First-principles data

Q: What does HSE06+D3(BJ) give for C8H16N2O8S2 [P-1] (at 4 GPa)?
A: The calculated direct band gap is 4.452 eV.

Q: What does mTASK give for Ne [Fm-3m] (at 4 GPa) (remark: doubtful)?
A: The hole effective mass m_h* harmonically averaged over directions is 4.745 m_0.

Q: What does PET-OMat-S (machine-learned potential) give for Ba2Mg4Ni2ZnCd [P4mm]?
A: The elastic modulus C44 is 18.28 GPa, the Poisson's ratio (Hill) is 0.325, the longitudinal sound velocity v_l (polycrystalline) is 3.558 km/s, the polycrystalline transverse sound velocity is 1.813 km/s and the Debye temperature Θ_D from the average sound velocity is 207.2 K.

Task: estimate the PBEsol result for LaFeCN [P4/nmm] (at 15 GPa).
Answer: DOS near E_F (about ±0.2 eV) 0.390 states/eV per atom